Computed values

a single Cu adatom at a B step (with a triangular microfacet), with Sn in every second site of its edge, of Cu(111) by transition-state theory on PBEsol with r²SCAN+rVV10's prefactor (remark: the same calculation in r2SCAN+rVV10 missed its lab check on barriers; the adatom is metastable, as it's lower once it enters or rearranges the surface; the added element's arrangement is assumed) → rate per path of hopping along the step's foot (25 °C) 1.1e+06 s⁻¹, rate per path of hopping along the step's foot (100 °C) 2.1e+07 s⁻¹, rate per path of hopping along the step's foot (250 °C) 6.2e+08 s⁻¹, rate per path of hopping along the step's foot (400 °C) 4e+09 s⁻¹
surface dissociation step CH₃CH₂C* + * → CH₃CHC* + H* on N/Ti-terminated TiN(100) by harmonic transition-state theory on r²SCAN+rVV10//rev-vdW-DF2 (remark: the same calculation in rev-vdW-DF2 missed its lab check on barriers) → log10 of the forward rate constant in s⁻¹ (200 °C) 3.7, log10 of the forward rate constant in s⁻¹ (300 °C) 5.3, log10 of the forward rate constant in s⁻¹ (400 °C) 6.4, log10 of the backward rate constant in s⁻¹ (300 °C, per site at unit coverages) 8.3
MoOI₃* → MoOI₂* + I* on Mo(110) precovered with 8.0 O/nm², A = 1.12 nm² by r²SCAN+rVV10//rev-vdW-DF2 (remark: the same calculation in rev-vdW-DF2 missed its lab check on clean surfaces' barriers; the layer rearranges into a higher form than its reference, and a lower one may exist; the barrier may be too high, as the path starts above the reactants' lowest state; the saddle has no imaginary mode on a rigid slab) → activation barrier from the adsorbed reactant 0.60 eV, reverse activation barrier from the separately adsorbed products 0.85 eV
zinc blende InP, substitutional tin impurity at the phosphorus site (SnP) by HSE06 → distance from the Sn atom to its nearest neighbour, In (charge +1) 2.68 Å, displacement of the Sn atom from the lattice site (charge +1) 0.08 Å, distance from the Sn atom to its nearest neighbour, In (charge 0) 2.68 Å, displacement of the Sn atom from the lattice site (charge 0) 0.03 Å, distance from the Sn atom to its nearest neighbour, In (charge -1) 2.65 Å, displacement of the Sn atom from the lattice site (charge -1) 0.04 Å